Calculated properties

compound; space group; case; theory; remark; result
hydroxylated α-Al2O3(1-102), with 4.1 terminal OH and 4.1 bridging OH per nm²; -; "surface Al atom (bonded to 5 O, and to N of the adsorbate; 1.6 Å below the adsorbate-free surface's top heavy atom) beside intact adsorbed pyridine, coverage 0.82 per nm²"; r2SCAN on r2SCAN+rVV10 geometries; -; "ground-state q_Bader(Al) 2.50 e; final-state Bader charge of Al, including the core-hole charge 2.92 e"
wurtzite BeO; P6₃mc, no. 186; defect pair of boron replacing beryllium and lithium replacing beryllium (B(Be)–Li(Be)), minimum-energy configuration at every charge state; DD-r2SCAN; "the pair may not be bound; not checked against measurements"; "charge-state -2 relaxation volume, Fermi level pinned to the valence band edge 11.0 Å³; relaxation volume for q = -2, E_F at the CBM -5.3 Å³; change in formation energy per unit tensile biaxial strain in the (001) plane for charge state -2 with the Fermi level at the valence band maximum -415 meV/%; strain derivative of the defect formation energy for uniaxial stress along [100] (tensile strain positive), charge state -2, E_F at the VBM, minimum over defect orientations -193 meV/%; strain coefficient of the formation energy (tension positive) for uniaxial loading along [100] with free lateral relaxation, most positive over orientations, charge -2, Fermi level at E_V -92 meV/%"
the fcc Cu(111) / 4 atomic planes of rock-salt ZrN(001) / fcc Cu(111) junction; -; listed from the bottom up, matched at 15:8:15 surface cells, strained by up to 1.7%, close-packed rows parallel, the two leads aligned; RPBE; "the same calculation in r2SCAN missed its lab check; an idealized interface"; work of adhesion W_ad between the bottom Cu layer and the ZrN 1.00 J/m2
amorphous indium gallium zinc oxide with an atomic ratio of In:Ga:Zn = 1:3:6; -; "Zn atom (bonded to 4 O; 3.28 Å from the defect) at an O vacancy with one H 4.0 Å away (charge -1; as H on metal; the missing O was bonded to 2 Ga and 2 Zn; the metals nearest to the vacant site are Ga at 1.3 Å, Zn at 1.8 Å, Zn at 2.0 Å, Zn at 3.1 Å and Ga at 3.6 Å)"; HSE06 on r2SCAN geometries; "such values missed their lab check; a learned potential made the glass; metals trap two of the electrons, and in HSE06 such forms are almost never as stable as charge +1; includes a lasting rearrangement of the glass"; zinc-67 quadrupolar coupling C_Q 10.7 MHz
clean NiSi(010) (Pnma setting, b the shortest axis); -; "surface Si atom (bonded to 4 Ni, and to N of the adsorbate; level with the adsorbate-free surface's top heavy atom) beside intact adsorbed NMe3, surface concentration Γ = 0.89 nm⁻²"; PBEsol ΔSCF on r2SCAN+rVV10 geometries; "its lab check passed, but had no case like this; the thin slab distorts; the surface is metastable, as it has a lower form"; "BE(Si 2p3/2) relative to the Fermi edge with single-line experimental calibration 100.18 eV; E_B(Si 2p3/2) − E_B(substrate Si 2p3/2) 0.41 eV"
the reaction SiH3Cl* → SiH2Cl* + H* on Si-terminated NiSi2(111) precovered with 15.6 Si per nm²; -; 1.15 nm² cell; harmonic transition-state theory on RPBE//rev-vdW-DF2; the reactant is unbound in this method, so this means little; "log₁₀ of the forward rate constant k_f (s⁻¹) at 200 °C 2.6; log₁₀ of the forward rate constant k_f (s⁻¹) at 300 °C 4.1; log₁₀ of the forward rate constant k_f (s⁻¹) at 400 °C 5.2"
amorphous indium gallium zinc oxide with an atomic ratio of In:Ga:Zn = 1:4:1; -; "O atom (bonded to 3 Ga and 1 Zn; to 3 Ga and 2 Zn without the defect; 3.64 Å from the defect) at an O vacancy holding one H (charge -1; as H on metal; the missing O was bonded to 1 In, 2 Ga and 1 Zn; nearest metals Ga at 1.7 Å, Zn at 2.1 Å, In at 2.3 Å, Ga at 2.6 Å and Ga at 3.4 Å)"; HSE06 on r2SCAN geometries; "such values missed their lab check; a learned potential made the glass; metals trap two of the electrons, and in HSE06 such forms are almost never as stable as charge +1; includes a lasting rearrangement of the glass"; ¹⁷O quadrupolar coupling constant C_Q 3.10 MHz
(101)-oriented SiO₂ in the alpha-cristobalite phase with 4.9 surface F atoms per nm²; -; etch step (*O)3SiF + HF(g) + NH3(g) → (*O)2SiF2 + *OH + NH3(g) (HF breaking the Si-O back bond, with NH3 as the proton's relay), 1.63 nm² supercell; HSE06-D3(BJ)//r2SCAN+rVV10 with a CCSD(T) cluster correction; "r2SCAN+rVV10 missed its lab check on barriers; a higher saddle may lie on the way; the saddle covers only a later part of the step"; "forward barrier from the adsorbed state 0.83 eV; ΔE_TS vs. isolated reactants -0.07 eV; overall energy barrier (largest increase from any state to a subsequent one, including desorption) 0.83 eV"